Computed values

compound	symmetry	case	method	remark	result
LaAsO4	I41/a, #88	Ge atom occupying an As lattice site (Ge_{As}), 1/4 substitution	HSE06	-	computed widest gap in the density of states around EF 5.388 eV; computed occupied-unoccupied gap 0.364 eV; net magnetic moment of the simulation cell (spin only) 1 Bohr magnetons; highest spin moment of any atom 0.240 Bohr magnetons
Fe-Pt-Zn compound FePt5Zn4	P4/mmm, #123	-	r²SCAN	-	computed band-gap energy 0.00 eV
Hf2Rh	Fd-3m	-	vdW-DF-cx	-	density of states N(E) averaged over approximately EF ± 0.4 eV 0.915 states/eV per atom
nickel aluminum phosphide Ni2AlP	P21/c, #14	-	LDA	doubtful: it includes the strain energy of another functional's geometry	heat of formation -0.61 eV atom⁻¹
lithium silver carbide LiAgC2	P-6m2, #187	(11-20)-oriented surface, film 7.5 angstroms in thickness	HISS	-	computed band-gap energy 2.36 eV
titanium vanadium chromium carbide Ti3V2CrC6	C2/m, #12	Sc atom occupying a Ti lattice site (Sc_{Ti}) (site 1 of 2), 1/6 substitution	HSE06	-	density of states N(E) averaged over approximately EF ± 0.4 eV 0.152 states/eV per atom; near-EF spin polarization -0.49 %; net magnetic moment of the simulation cell (spin only) 5.237 Bohr magnetons; highest spin moment of any atom 2.261 Bohr magnetons
Mg-Y-Cu-Ga compound Mg3Y3Cu2Ga	P-62m, #189	-	HSE06	-	computed band-gap energy 0.00 eV
Ti-Pd compound TiPd2	I4/mmm, #139	Cu atom occupying a Ti lattice site (Cu_{Ti}), 1/9 substitution	r2SCAN+SOC	-	substitution energy E_sub 1.71 eV
CrMoCN	P3m1, #156	-	r²SCAN	-	density of states N(E) averaged over approximately EF ± 0.2 eV 0.374 states/eV per atom
Sr2ZnNBi	P21/m, #11	-	r²SCAN	-	orientationally averaged effective hole mass (harmonic average) 0.115 m0
Fe-Ni compound Fe5Ni	C2/m, #12	-	PBEsol	not the ground state	minimum distance between any two atoms 2.382 Å
hafnium gallium fluoride HfGaF5	C2/c, #15	Nb atom occupying a Hf lattice site (Nb_{Hf}), 1/4 substitution	PBEsol	-	average distance from the dopant site to its 6 nearest neighbors 1.992 Å; per-atom volume change ΔV/V0 -1.326 %